With r²SCAN, we obtain for a random alloy of Sn<sub>x</sub>Ir<sub>1−x</sub>O<sub>2</sub> (x = 0.75) (space group P4<sub>2</sub>/mnm, tetragonal) a site-averaged size of the atomic-sphere spin moment on iridium of 0.46 μB. With r2SCAN+rVV10 with HSE06 band edges, we obtain for F-43m ScNiSb(100) on Pnma MoO3(100) (remark: this method missed its lab check) a conduction-band edge of ScNiSb above that of MoO<sub>3</sub> of 0.10 eV. With HSE06 + SOC, we obtain for holes in MoS<sub>3</sub>SeW (space group P3m1, trigonal) a maximum power factor per unit relaxation time (PF/τ) for Seebeck magnitudes ≥ 100 μV/K at 600 K of 11 ×10¹⁰ W/(m K² s). With r2SCAN + SOC, we obtain for Cr<sub>3</sub>V (space group P4/mmm, tetragonal) a magnetocrystalline anisotropy energy per unit volume of 0.10 MJ/m³ and a MAE of 0.0080 meV per magnetic atom. Calculations on the 197Au Mössbauer spectrum of AuIn<sub>8</sub>Mg<sub>2</sub> (space group P4/mmm, tetragonal) with r²SCAN yield a quadrupolar splitting for Au of 0.16 mm/s, a principal EFG component V<sub>zz</sub> at the Au site of 1.48 ×10²¹ V/m² and an EFG asymmetry parameter η at the Au site of 0.00. Calculations on Zr2N2Se (space group P63/mmc) with HSE06 + SOC yield a S<sub>undoped</sub>(600 K) of -215 μV/K and a S<sub>undoped</sub>(900 K) of -186 μV/K. With r²SCAN, we obtain for HfLaPt (space group P4/nmm, tetragonal) a magnitude of e²qQ/h at the Hf site of 1138 MHz, a highest ν<sub>NQR</sub>(Hf) of 244 MHz, a principal EFG component V<sub>zz</sub> at the Pt site of 3.80 ×10²¹ V/m² and an EFG asymmetry parameter η at the Pt site of 0.00. Calculations on Ag<sub>2</sub>Ca<sub>7</sub>Pt<sub>2</sub> (space group Imm2, orthorhombic) with r²SCAN yield a principal EFG component V<sub>zz</sub> at the Pt site of 9.69 ×10²¹ V/m² and an EFG asymmetry parameter η at the Pt site of 0.77.